Task: estimate the HSEsol result for F4 Hg2 O3 S1 (P2$_{1}$/c, monoclinic).
Answer: net moment 0.00 μB/atom

Q: What does r²SCAN+rVV10 give for Na2LiBiO4 (P42/mnm)?
A: The net moment is 0.00 μB/atom.

Q: What does r²SCAN+rVV10 give for As3 Ge1 Na1 Si2 (P6$_{3}$/m, hexagonal)?
A: The net moment is 0.00 μB/atom.

Task: estimate the r²SCAN+rVV10 result for CsSiF5 (R3m).
Answer: net moment 0.00 μB/atom